Calculations on the reaction Sn(acnac)2* + 2 F* → Sn vacancy + SnF2(acnac)2(g) (acnac = 4-iminopent-2-en-2-olate) at a top Sn atom (originally bonded to 6 F) on SnF$_4$(001) (1.65 nm² surface cell) with HSE06-D3(BJ)//r2SCAN+rVV10 (remark: not checked against measurements) yield an energy to desorb the etch product of 4.16 eV.

With HSE06-D3(BJ)//r2SCAN+rVV10, we obtain for the reaction In(OiPr)3* → In vacancy + In(OiPr)3(g) at a top In atom (originally bonded to 3 O and 3 F) on F-covered bixbyite In$_2$O$_3$(111) with 3.4 F atoms per nm² (1.78 nm² surface cell) (remark: not checked against measurements; a state may be metastable) an energy to desorb the etch product of 7.15 eV.

With rev-vdW-DF2//r2SCAN+rVV10, we obtain for the reaction Zr(CF3COO)3* + F* → Zr vacancy + ZrF(CF3COO)3(g) at a top Zr atom (originally bonded to 6 F; already out on the surface, 6.4 Å from its lattice site) on F-covered monoclinic ZrO$_2$($\bar{1}$11), 18.0 F atoms/nm² (on a reconstructed surface, cell area 1.33 nm²) (remark: not checked against measurements; includes a rearrangement of the surface; the surface has many rebuilt forms, and lower ones may exist; the surface is metastable, as it has a lower form) an energy to desorb the etch product of 3.25 eV.